First-principles data

According to DFT-PBEsol, the (010) surface plane of Hf₅Ga (Cmmm) (19.6 Å film) has a work function φ of 4.29 eV.
At the DFT-r2SCAN level, a neutral Pd vacancy (site 5 of 7) in Fe3Pd13 (Amm2) (32-atom cell) shows an average nearest-neighbor outward relaxation at the defect site of -0.050 angstrom and a maximum host-atom displacement of 0.178 angstrom.
At the DFT-PBEsol level, Sc₃Pt₄In (R-3m) shows an atomic volume of 17.3 Å³ per atom.
At the DFT-r2SCAN level, Heusler LiIrGa₂ shows a density of states within about 0.4 eV of the Fermi energy of 0.390 states/eV per atom.
According to BLYP, the (11-20) surface of BaPdSbO6 (P312) (5.3 Å film) has a work function φ of 6.45 eV.
According to DFT-PBEsol, a neutral P vacancy (V(P)) in ordered AlP₀.₂₅As₀.₇₅ (Pm) (32-atom cell) (remark: doubtful: the moment doesn't fit the electron count, so bands are partly filled on this k-mesh) has a M_tot per cell of 0.848 μB and a largest atomic spin magnetic moment of 0.057 μB.
According to vdW-DF3-opt1, the (11-20) surface of La3N2S (P-3m1) (5.7 Å film) (remark: doubtful: it includes the strain energy of another functional's geometry) has a surface energy γ of 1.50 J/m^2.
At the BEEF-vdW level, a Se atom occupying an I lattice site (Se(I)) (3-fold site) in SrIn₂I₄ (C2/m) (1 in 20) shows a M_tot per cell of 1.003 μB and a largest atomic spin magnetic moment of 0.241 μB.